- pseudomorphic Zn on bare MgO(100): r2SCAN+rVV10 lattice mismatch strain of the film against bcc (100) at the same volume per atom (positive if the film is stretched) -2.8 %
- cubic indium(III) antimonide (InSb) (No. 216), 1/2[11̄0](111) slip, shuffle plane, 2% in-plane biaxial compression: PBEsol on r2SCAN geometries (remark: not checked against measurements) unstable stacking fault energy γ_usf with relaxation only normal to the slip plane 563 mJ/m²
- pristine W(110), reaction Hf(NMe2)4 → Hf(NMe2)3* + NMe2* (Hf(NMe2)4 = tetrakis(dimethylamido)hafnium) at a full inhibitor layer of iodoethane (bound by EtI → C2H4* + I* + ½ H2; 2.7 per nm²), less one molecule per cell,, slab cell with a surface area of 1.48 nm²: optB88-vdW//r2SCAN+rVV10 (remark: not checked against measurements; the inhibitors move aside, over an unknown barrier; the reference layer relaxed to a lower form) reaction energy from the separated reactants to the adsorbed products -0.47 eV
- polar orthorhombic (Pca21) Hf0.5Zr0.5O2 with Ce on 6.25% of the cation sites, stress-free, one quasi-random Hf15Zr15Ce2O64 cell, single domain, axis 1 the long one and 3 along the polarization as counted from fluorite: r2SCAN (remark: not checked against measurements) e33 -1.44 C/m2, e31 -1.84 C/m2, e32 -1.67 C/m2, e15 -0.26 C/m2, e24 0.67 C/m2
- Si-O scission by HF with HOAc (aqueous, SiO₂ modeled as the cluster Si(OH)₂F-OSiH₃), 1 M pre-complexed etchant, +3 explicit H2O, associative route: ωB97M-V/C-PCM//B3LYP-D4 (remark: this method missed its lab check; the change with temperature is unreliable) log10 of the Eyring rate constant per bond (s⁻¹) at 80 °C and 1 M preassociated etchant 3.5
- aqueous [Zn(C₆H₅N₃)(H₂O)₅]²⁺ ion, octahedral, singlet, ligand bound by 1 ring N, protonated at ring N; ligand, in any protonation state: benzotriazole: B3LYP-D4/C-PCM with no outer waters r(Zn–N_ring) 2.087 Å, shortest Zn–Ow bond distance 2.139 Å, longest Zn–O(aqua) distance 2.160 Å
- CHNH₂* dissociation into NH₂* and CH* on Cu(111): r2SCAN+rVV10//rev-vdW-DF2 (remark: not checked against measurements) reaction energy for separately adsorbed reactants and products 0.22 eV
- bare hexagonal La2O3(0001), reaction HfCl4 → HfCl3* + Cl* (dissociative adsorption), 1.20 nm² cell: transition-state theory on RPBE//r2SCAN+rVV10 (remark: r2SCAN+rVV10 missed its lab check on barriers; a lower path may exist; the saddle may be that of another motion) log10 of the rate constant in s⁻¹ from the adsorbed state at 100 °C 8.0, log10 of the rate constant in s⁻¹ from the adsorbed state at 200 °C 8.9, log10 of the rate constant in s⁻¹ from the adsorbed state at 300 °C 9.5, log10 of the rate constant in s⁻¹ from the adsorbed state at 400 °C 9.9
- reaction cyclo[CH(SiI2)CHCHCHCH]* → cyclo[CH(SiI)CHCHCHCH]* + I* on Si-terminated TiSi(210) (axes b < c < a): harmonic transition-state theory on rev-vdW-DF2 (remark: this method missed its lab check on barriers) log₁₀ of the forward rate constant kf (s⁻¹) at 200 °C 12.3, log₁₀ of the forward rate constant kf (s⁻¹) at 300 °C 12.3, log₁₀ of the forward rate constant kf (s⁻¹) at 400 °C 12.3, log10(k_rev/s⁻¹) at 300 °C, per site at unit coverages 11.8
- reaction of gaseous WCl₆ with 5/2 Si₂H₆(g) to give solid WSi₂, 3 SiCl₂(g) and 15/2 H₂(g): ωB97M(2) with measured sublimation enthalpies and rev-vdW-DF2's formation energy of the solid (remark: the same calculation in ωB97M-V missed its lab check) ΔH_rxn(298 K) -1.68 eV
- amorphous In-Ga-Zn-O (In:Ga:Zn = 5:1:6), In atom (with a share of the trapped electrons; neighbours O at 2.04, 2.10 and 2.25 Å; nearest metal Zn at 2.83 Å; 1.65 Å from the defect) at an O vacancy (charge 0; the missing O was bonded to 2 In and 2 Zn; nearest metals In at 1.6 Å, Zn at 1.8 Å, Zn at 2.1 Å, In at 2.3 Å and Ga at 3.7 Å): LAK ΔSCF on r2SCAN geometries (remark: not checked against measurements; a learned potential made the glass) In 3d chemical shift in binding energy, referenced to the average of all In sites in the defect-free film -0.44 eV
- gas-phase dissociative electron attachment e⁻ + HCOOMe → CH3OCO + H⁻, parent molecule: methyl formate: CCSD(T)//ωB97X-D3(BJ) (remark: not checked against measurements) thermochemical reaction threshold ΔE(0 K) 3.50 eV
- monoclinic hafnium dioxide (No. 14), nitrogen at an interstitial site, charge +2, C1 symmetry, local vibrational mode: the highest of 2: PBEsol at r2SCAN's lattice (remark: its lab check passed, but had no case like this) harmonic vibrational wavenumber 1075 cm-1
- Rh in place of one Ni atom 2.1 Å below the Al/Ni-terminated NiAl(110) surface: BEEF-vdW on rescaled rev-vdW-DF2 geometries (remark: the same calculation in rev-vdW-DF2 missed its lab check on pure metals) Rh-for-Ni substitutional energy E_subst (reference states: pure solid Rh, pure ferromagnetic solid Ni) -0.62 eV, impurity segregation energy, E(this site) − E(same site type 4.2 Å deep) 0.01 eV
- amorphous Al2O3 with 7.2 OH per nm², carrying the product of Mo(cht)(CO)3 → Mo(cht)(CO)2* + CO, H2 adsorbed, 1.11 nm² slab cell, gas phase at 10 Pa: transition-state theory on optB88-vdW//r2SCAN+rVV10 (remark: not checked against measurements; one patch of a glass that a learned potential made; the slab has a lower form) log10(equilibrium coverage) of the molecularly adsorbed species at 250 °C, as a fraction of sites and with reactions neglected -7.4
- amorphous In-Ga-Zn oxide (In:Ga:Zn = 2:1:1), O atom (bonded to 3 Ga; 3.43 Å from the defect) at an O vacancy holding one H (charge +1; as H on metal; the missing O was bonded to 2 In, 1 Ga and 1 Zn; nearest metals In at 2.1 Å, Zn at 2.2 Å, In at 2.2 Å, Ga at 2.5 Å and Zn at 3.0 Å): LAK on r2SCAN geometries (remark: such values missed their lab check; a learned potential made the glass) ¹⁷O C_Q 4.77 MHz
- freestanding (100)-oriented antipolar Pbca ZrO₂ thin film with a thickness of 3 cation layers, indexed with a = 10.1 Å, b = 5.3 Å, c = 5.1 Å, no adsorbates: r2SCAN+rVV10 (remark: this method missed its lab check; it may have no barrier to the lower form; only metastable) Δd_1,2/d_bulk (cation layers counted from the higher-vacuum-level face) -1.9 %, Δd_2,3/d_bulk (cation layers counted from the higher-vacuum-level face) 0.1 %
- reaction Ta((CH3)3CN)(N(CH3)2)3(NH)* → Ta((CH3)3CN)(N(CH3)2)3* + NH* on N-terminated ε-TaN(10-11): harmonic transition-state theory on optB88-vdW//rev-vdW-DF2 (remark: the same calculation in rev-vdW-DF2 missed its lab check on barriers; the saddle has no imaginary mode on a rigid slab; the barrier may be too low, as DFT didn't follow the whole path) log₁₀ of the forward rate constant kf (s⁻¹) at 200 °C 10.0, log₁₀ of the forward rate constant kf (s⁻¹) at 300 °C 10.3, log₁₀ of the forward rate constant kf (s⁻¹) at 400 °C 10.6, log10(k_rev/s⁻¹) at 300 °C, per site at unit coverages 5.1
- Ge-O bond breaking by OH⁻(aq) in GeO₂ modeled as a GeCl₂(OH)-OGeH₃ cluster, with 3 extra explicit water molecules and 1 M etchant, via an associative route: ωB97M-V/C-PCM//B3LYP-D4 (remark: this method missed its lab check; the change with temperature is unreliable) log10 of the Eyring rate constant per bond (s⁻¹) at 80 °C and 1 M etchant 4.7
- (101)-oriented SiO₂ in the alpha-cristobalite phase with 4.9 surface F atoms per nm², etch step (*O)SiF3 + HF(g) + H2O(g) → *OH + H2O(g) + SiF4(g) (HF breaking the last Si-O back bond, with H2O as the proton's relay; once the site has reacted with 2 HF), 1.63 nm² slab model: r2SCAN+rVV10 E_coads(with ZPE) − E_coads(without ZPE) for both molecules before reaction 0.19 eV, zero-point energy correction to the reaction energy from separated reactants to separated products 0.07 eV
- atomic O adsorbed on Mo(110) precovered with 4.6 O per nm², 1.75 nm² cell: rev-vdW-DF2 (remark: this method missed its lab check on clean surfaces; the clean surface's cell may differ in width) adsorption energy penalty vs. the clean surface (positive = weaker binding) 0.17 eV
- orthorhombic platinum silicide (PtSi) (No. 62), randomly distributed Pt_Si substitutional defects, 6% of Si sites, equivalent to 3.0 per 100 total lattice sites: PBEsol (remark: the perfect host distorts too) Fermi-level DOS per atom 0.25 states/(eV atom)
- low-density non-crystalline InGaZnO₄ (mass density 5.24 g/cm³), O atom (bonded to 1 In and 2 Ga; 3.03 Å from the defect) at interstitial H (charge +1; as a hydroxyl; nearest metals Ga at 2.4 Å, Zn at 2.5 Å, Ga at 2.7 Å, Ga at 3.4 Å and Zn at 3.5 Å): LAK on r2SCAN geometries (remark: such values missed their lab check; a learned potential made the glass; the sign means little, as η is near 1) ¹⁷O C_Q -3.25 MHz
- gas-phase reaction Ru(chd)(CO)2 + Si(NH2)(OSiH3)3 → RuH(NHSi(OSiH3)3)(chd)(CO)2, second reactant: a molecular model of an amino group on oxide; surface modeled: silicon oxynitride; chd: 1,3-cyclohexadiene: ωB97X-D3(BJ) activation entropy at 298 K and 1 bar relative to the separated reactants on the singlet surface -221.7 J/(mol K), zero-point energy correction to the activation enthalpy from separated reactants (singlet pathway) -5.7 kJ/mol
- amorphous In-Ga-Zn oxide (In:Ga:Zn = 1:3:2), O atom (bonded to 3 Ga at 1.86 to 2.05 Å), defect-free, quenched sample 5: HSE06 on r2SCAN geometries (remark: such values missed their lab check; a learned potential made the glass; the sign means little, as η is near 1) ¹⁷O C_Q 4.72 MHz
- hydroxyl-covered β-Ga₂O₃(010) slab with 5.8 terminal and 5.8 bridging OH per nm² of surface, surface Ga atom (bonded to 5 O; 1.9 Å below the surface's top heavy atom; one of 4 alike): r2SCAN ΔSCF on r2SCAN+rVV10 geometries (remark: its lab check passed, but had no case like this; its calibration, in a metal, may not carry over) Ga 2p3/2 XPS binding energy on the vacuum scale with single-line experimental calibration 1122.60 eV
- amorphous In-Ga-Zn-O (In:Ga:Zn = 3:1:1), O atom (bonded to 4 In; 3.71 Å from the defect) at interstitial H (charge +1; as a hydroxyl; nearest metals In at 2.4 Å, In at 2.8 Å, Zn at 2.8 Å, In at 2.8 Å and In at 2.9 Å): LAK on r2SCAN geometries (remark: such values missed their lab check; a learned potential made the glass) ¹⁷O C_Q 2.59 MHz
- the gas-phase dissociation BOCl⁺ → BO⁺ + Cl: ωB97M-V//ωB97X-D3(BJ) (remark: not checked against measurements) 0 K dissociation energy 5.91 eV
- amorphous Si3N4 with 4.3 NH2 and 4.3 NH per nm², reaction N-H* + Mo(NtBu)2(NMe2)2 → N-Mo(NtBu)2(NMe2)* + HNMe2 (Mo(NtBu)2(NMe2)2 = bis(tert-butylimido)bis(dimethylamido)molybdenum) at a full inhibitor layer of acetylacetone (enol) (bound by Hacac + NH2* → C5H7O2* + NH3; 3.4 per nm²), less one molecule per cell,, 1.16 nm² cell: optB88-vdW//r2SCAN+rVV10 (remark: not checked against measurements; from a constrained structure, not a true saddle; its edge-sharing tetrahedra may be unusually reactive; one patch of a glass that a learned potential made; the slab has a lower form) apparent activation energy relative to the separated reactants 2.14 eV, ΔETS, inhibited minus uninhibited surface, each at its best site 2.71 eV
- Pt_2/W₂N(001), tetragonal β-Mo₂N prototype, unterminated, lowest-energy flat-lying configuration: PBEsol (remark: the surface is metastable, as it has a lower form) minimum Pt–Pt distance within the cluster 2.88 Å, shortest interatomic distance to N in the surface 2.01 Å, cluster net charge from Bader analysis -1.21 e, net spin magnetisation of the cluster by Hirshfeld partitioning 0.0 μ_B, cluster–support adhesion energy, E_adh (gas-phase cluster fixed in the adsorbed geometry as reference, positive for binding) 9.79 eV
- aqueous cleavage of the Ti-N bond of Ti(OH)3-NHTi(OH)3 (a cluster model of the oxidised surface of a nitride of Ti) by acetic acid, 3 added explicit waters, c(etchant) = 1 mol/L, via initial addition of the new group to the metal: B3LYP-D4/C-PCM (remark: this method missed its lab check; a lower path may exist; the metal has fewer neighbors than in many solids, so may react far more easily than its film; the metal may hold too few waters; ωB97M-V's barriers on metals are below measured ones; forms with a further bridge, which can be much lower, were left out) G(top) − G(bottom) at 25 °C for the two points that set the ωB97M-V barrier 12.0 kJ/mol
- the gas-phase reaction SnCl3(NC4H8) → SnCl3 + NC4H8, NC4H8: pyrrolidino: a collision-limit estimate on CCSD(T)//PBE0-D3(BJ) (remark: not checked against measurements) log₁₀ of the upper-bound high-pressure-limit rate coefficient in s⁻¹ at 200 °C -8.4, log₁₀ of the upper-bound high-pressure-limit rate coefficient in s⁻¹ at 300 °C -3.4, log₁₀ of the upper-bound high-pressure-limit rate coefficient in s⁻¹ at 400 °C 0.0